formula & system & theory & remark & Hf(attacked)–O(leaving) distance [angstrom] & distance from the molecule-derived attacking H to the attacked Hf site [angstrom] & H···H distance (attacking atom of the molecule to transferred atom) [angstrom] & O···H distance (leaving atom to transferred atom) [angstrom] \\
\hline
a-HfAl₂O₅ & reaction Hf-O + H2 → Hf-H + H-O of one molecule with one Hf-O bond, at one 1.93 Å bond picked for a low transition state, with the attacked Hf bonded to 7 O, and the leaving O to 2 Hf at an angle of 150° to the bond, with the molecule beside it, before it reacts & r2SCAN+rVV10 & a learned potential made the glass & 1.94 & 2.37 & 0.75 & 2.08 \\